Computed values

Formula & Space group & Case & Functional & Remark & Result \\
\hline
Pd$_3$Se$_8$ & R$\bar{3}$ & - & MS1 & - & DOS within ~0.4 eV of E$_F$ 0.547 states/eV per atom \\
Ta$_2$Co$_3$Al$_3$ & P$\bar{4}$m2 & substitutional iron impurity at the cobalt site (Fe$_{Co}$) (next to 6 Al, 2 Co and 4 Ta), 1 of 12 replaced & HSE & doubtful: the cell isn't fully relaxed & DOS within ~0.4 eV of E$_F$ 0.282 states/eV per atom; spin polarization near the Fermi level -12.77 %; net μ$_{spin}$ per cell 27.71 μB; largest local magnetic moment (spin contribution) 3.312 μB \\
Nb$_2$WMo$_2$S$_{10}$ & Cm & - & r2SCAN+D3(BJ)-ATM & - & DOS within ~0.4 eV of E$_F$ 0.348 states/eV per atom \\
Zr2TiTe6 & C2/m & - & HSE06+D3(BJ) & - & calculated E$_g$ 0.00 eV \\
Hf2TaIr & P4/mmm & (110) surface, 6.9 Å film & r²SCAN & - & average distance from each atom to its closest neighbor 2.761 Å; distance between the top and bottom atomic planes of the slab 4.697 Å; minimum interatomic distance 2.656 Å \\
Mo$_3$VS$_5$Se$_3$ & Pm & neutral selenium vacancy (Vac$_{Se}$) (site 1 of 3), 24-atom supercell & r2SCAN+D3(BJ) & - & mean outward displacement of first-shell atoms from the defect site -0.035 Å; maximum change in position of a host atom 0.050 Å \\
MgIrAgIn & F$\bar{4}$3m & neutral iridium vacancy (V$_{Ir}$), 32-atom supercell, referenced to the pure elements & GGA-PBEsol & doubtful & defect formation enthalpy ΔH$_f$ 0.10 eV \\
Cs2PdTe2 & Immm & (010) surface, 8.2 Å film & r²SCAN & - & conduction band minimum below the vacuum level 2.73 eV \\